DFT results

* BaNi₂P₄ [I4/mmm, #139], neutral vacant nickel site (Va_Ni), in the nickel-rich limit: r2SCAN unrelaxed formation energy 1.67 eV, change of net moment 0.0 μB
* marcasite-type CuSe₂, (010) surface, Se termination above Cu: r2SCAN work function 5.19 eV